Q: What does HSE06 hybrid DFT give for Tl2IBr [P63/mmc]?
A: The theoretical energy gap is 2.48 eV.

Q: What does HSE06 hybrid DFT give for Ruddlesden-Popper HfSr2O4?
A: The theoretical energy gap is 5.27 eV.

Q: What does r2SCAN meta-GGA give for the zinc aluminum phosphide ZnAl2P4 [Pna21]?
A: The theoretical energy gap is 1.89 eV.

Task: estimate the HSE06 hybrid DFT result for CaBr2·H2O [Imm2].
Answer: theoretical energy gap 5.37 eV